DFT results

compound & space group & system & functional & r2SCAN-calculated critical temperature for superconductivity at an electron doping level of 0.05 per atom [K] & superconducting Tc from an anisotropic r2SCAN calculation with 0.05 extra electrons/atom [K] & λ (r2SCAN, electron doping of 0.05 e/atom) & logarithmic average phonon frequency ω_log at a doping of 0.05 electrons per atom in r2SCAN [meV] \\
\hline
GaSnS3 & P-3m1 & carriers: electrons, per-atom: 0.05 & r²SCAN & 3.4 & 3.4 & 0.54 & 20.5 \\
GaOCl & Pca21 & carriers: electrons, per-atom: 0.05 & r²SCAN & 0.0 & 0.0 & 0.28 & 20.7 \\
Ge(TeO3)2 & P-3 & carriers: electrons, per-atom: 0.05 & r²SCAN & 12.9 & 13.4 & 1.21 & 12.1 \\
GaTeI & P3m1 & carriers: electrons, per-atom: 0.05 & r²SCAN & 4.0 & 4.1 & 0.76 & 8.5 \\
Mo8BS16Br3 & R32 & carriers: electrons, per-atom: 0.05 & r²SCAN & 30.2 & 28.0 & 2.61 & 12.4 \\
BiScS3 & P21/m & carriers: electrons, per-atom: 0.05 & r²SCAN & 0.0 & 0.0 & 0.31 & 12.9 \\
WMoTe2Se2 & P-6m2 & carriers: electrons, per-atom: 0.05 & r²SCAN & 2.4 & 2.6 & 0.58 & 11.1 \\
orthorhombic SrPbO3 & - & carriers: electrons, per-atom: 0.05 & r²SCAN & 1.6 & 1.6 & 0.42 & 33.4 \\
orthorhombic SnSe & Pnma & carriers: electrons, per-atom: 0.05 & r²SCAN & 1.7 & 2.1 & 0.56 & 9.0 \\
Mo8BS16Cl3 & R32 & carriers: electrons, per-atom: 0.05 & r²SCAN & 20.4 & 20.2 & 1.74 & 12.2 \\
SrCaTaN3 & Cc & carriers: electrons, per-atom: 0.05 & r²SCAN & 13.9 & 14.6 & 1.31 & 11.9 \\
Ca3Bi2Te6 & R-3m & carriers: electrons, per-atom: 0.05 & r²SCAN & 2.8 & 3.6 & 0.77 & 5.9 \\
Mg2Sb2Te5 & P-3m1 & carriers: electrons, per-atom: 0.05 & r²SCAN & 3.8 & 4.1 & 0.76 & 8.1 \\
GaS & R-3m & carriers: electrons, per-atom: 0.05 & r²SCAN & 3.6 & 3.6 & 0.65 & 12.4 \\
PbSnO4 & Cmmm & carriers: electrons, per-atom: 0.05 & r²SCAN & 0.0 & 0.0 & 0.21 & 42.8 \\
CuAu-ordered GaAlAs2 & P-4m2 & carriers: electrons, per-atom: 0.05 & r²SCAN & 0.0 & 0.0 & 0.29 & 15.6 \\
NdDyBiO4Br & P4mm & carriers: electrons, per-atom: 0.05 & r²SCAN & 4.0 & 4.0 & 0.71 & 11.6 \\
PbSc2Se4 & P2/m & carriers: electrons, per-atom: 0.05 & r²SCAN & 0.7 & 2.3 & 0.44 & 11.4 \\